DFT results

formula; case; method; remark; result
Si(110), with one H on each top Si atom; etch step (*Si)(*SiH)2SiH + HCl(g) → (*Si)(*SiH)2SiCl + H2(g) (HCl replacing H), 1.25 nm² cell; RPBE//r2SCAN+rVV10; r2SCAN+rVV10 missed its lab check on barriers; "activation barrier (from the adsorbed state) 1.49 eV; transition-state energy (relative to the separated reactants) 1.52 eV; reverse barrier (from the adsorbed products) 1.08 eV"
α-cristobalite SiO₂(101) with 4.9 Q3 silanols (single Si-OH) per nm²; "reaction B-O-H* + Hf(NMe2)4 → B-O-Hf(NMe2)3* + HNMe2 (next cycle's ligand exchange; following O-H* + BCl3 → O-BCl2* + HCl and then O-BCl2* + H2O → O-BCl(OH)* + HCl and then O-BCl(OH)* + H2O → O-B(OH)2* + HCl; the grafted B is bonded to one O of the surface), surface supercell of 1.63 nm²"; r2SCAN+rVV10; "this method missed its lab check on barriers; a lower path may exist"; "activation barrier (from the adsorbed state) 0.52 eV; transition-state energy (relative to the separated reactants) -1.43 eV; reverse barrier (from the adsorbed products) 1.31 eV; overall barrier (largest rise from any state to a later one, desorption included) 1.59 eV"
Cl-terminated Ge(100)-(2×1), one Cl per dimer atom; "etch step H(g) → H (on its neighbour Ge), with the surface's Ge-Ge parted (the first reaction of H• near the Ge-Ge back bond of (*Ge)2GeCl2; once the site has reacted with 1 Cl2), cell area 1.28 nm²"; RPBE//r2SCAN+rVV10; "r2SCAN+rVV10 missed its lab check on barriers; a lower path may exist; another bond may react more easily; includes the strain of a crowded layer; semilocal DFT tends to lower or remove radicals' barriers; the saddle may be that of another motion"; "activation barrier (from the adsorbed state) 0.09 eV; transition-state energy (relative to the separated reactants) 0.19 eV; reverse barrier 1.15 eV; overall barrier (largest rise from any state to a later one) 0.19 eV"
(100)-(2×1) Si₀.₅Ge₀.₅ with one Cl on each dimer atom; "etch step (*Ge)(*Si)SiCl2 + Cl(g) → (*Si)SiCl3 + *Ge• (Cl• breaking the Si-Ge back bond, from the Si side; once the site has reacted with 1 Cl2), cell area 1.22 nm²"; r2SCAN+rVV10; "this method missed its lab check on barriers; includes the strain of a crowded layer; its electronic state is in doubt; one random arrangement of the alloy; semilocal DFT tends to lower or remove radicals' barriers; the saddle covers only a later part of the step"; "activation barrier (from the start of the path) 0.00 eV; overall barrier (largest rise from any state to a later one) 0.00 eV"
a-Si₃N₄ with 4.3 NH₂/nm² and 4.3 NH/nm²; reaction N-H* + Ru(dmpd)2 → N-Ru(dmpd)* + Hdmpd (Ru(dmpd)2 = bis(2,4-dimethylpentadienyl)ruthenium), supercell area of 1.16 nm²; rev-vdW-DF2//r2SCAN+rVV10; "r2SCAN+rVV10 missed its lab check on barriers; its edge-sharing tetrahedra may be unusually reactive; one patch of a glass that a learned potential made; the slab has a lower form"; "activation barrier (from the adsorbed state) 1.12 eV; transition-state energy (relative to the separated reactants) 0.37 eV"
amorphous HfO2 with 6.7 OH per nm², carrying the product of O-H* + MoO2Cl2 → O-MoO2Cl* + HCl; reaction MoO2Cl* + H2 → MoHOCl(OH)*, 1.19 nm² cell; r2SCAN+rVV10; "not checked against measurements; a lower path may exist; one patch of a glass that a learned potential made"; "activation barrier (from the adsorbed state) 1.39 eV; transition-state energy (relative to the separated reactants) 1.28 eV"
Cu2O(100) with 5.6 bridging OH per nm² (a model of copper's native oxide); reaction O-H* + AlMe2(OiPr) → O-AlMe(OiPr)* + CH4 (AlMe2(OiPr) = isopropoxodimethylaluminium), 1.43 nm² cell; r2SCAN+rVV10; "this method missed its lab check on barriers; includes a rearrangement of the surface"; activation barrier (from the adsorbed state) 0.76 eV